## Sc2AlN in C2/c, (010) surface
DFT (r2SCAN) results
remark: perhaps lowered by a distortion
surface energy: 1.3 J/m²

## AgZnGaTe3 in P-4
r²SCAN+rVV10 results
energy of formation: -0.4 eV per atom

## Li2TiTeO6(102) surface in Pnn2, No. 34
DFT (r2SCAN) results
remark: may be polar
surface energy: 1.1 J/m²

## BaGa2SiSe6 in P1
AMSET without the carriers' screening of phonons (r²SCAN's bands fitted to HSE06's, with spin-orbit coupling) results
share of polar phonons in the pure crystal's scattering of electrons at 600 K: 95 %
ratio of the best axis's peak power factor with electrons at 600 K by AMSET to the worst axis's at that doping: 2.5
peak power factor with electrons at 600 K by AMSET along the best axis: 9.7 μW/(cm K²)
conductivity with 10¹⁹ electrons per cm³ at 600 K by AMSET: 17 S/cm
mobility with 10¹⁹ electrons per cm³ at 600 K by AMSET: 11 cm²/(V s)

## chalcopyrite BeSiAs2 in I-42d
DFT (r2SCAN) results
net moment: 0.0 μB per atom

## YSb(PO4)2 in I-4m2
hybrid DFT (HSE06) results
volume: 12 Å³ per atom

## ZnAlPS in R3m
a fit to the RPA's screening (on r²SCAN's bands) results
inverse range of the screening: 1.24 Å⁻¹

## Ba(ClO3)2 in Fdd2
r²SCANh results
calculated band gap: 6.9 eV

## Ti3MoGa2 in Cmmm, No. 65
DFT (r2SCAN) results
ratio of the second-greatest to the greatest of the three principal plasma energies: 0.97
share of sunlight that a flat surface absorbs: 44 %
transmittance of daylight through a film 10 nm thick: 16 %
plasmonic quality −ε1/ε2 at 633 nm: 0.00
reflectance at 633 nm: 54 %
contrast of the reflectance between polarisations at 633 nm: 8 points

## Ti3Ni4Al2(11-20) surface in P-3m1, No. 164, spin-unpolarized
DFT (r2SCAN) results
work function: 4.3 eV

## half-Heusler TaRhSn
DFT (r2SCAN) results
lattice thermal conductivity in its best direction at 300 K by the Boltzmann equation in r2SCAN: 19.16 W/(m K)

## CuMn4GaS8 in F-43m, No. 216
DFT (r2SCAN) results
remark: without scattering by electrons or spins; metallic, and in good metals electrons carry most of the heat; the lattice part leaves out scattering by electrons, so may be too high
lattice thermal conductivity along a at 300 K by the Boltzmann equation in r2SCAN: 6.01 W/(m K)
lattice thermal conductivity along b at 300 K by the Boltzmann equation in r2SCAN: 6.01 W/(m K)
lattice thermal conductivity along c at 300 K by the Boltzmann equation in r2SCAN: 6.01 W/(m K)
mean lattice thermal conductivity with one isotope of each element at 300 K by the Boltzmann equation in r2SCAN: 6.04 W/(m K)
lattice thermal conductivity in its best direction at 300 K by the Boltzmann equation in r2SCAN: 6.01 W/(m K)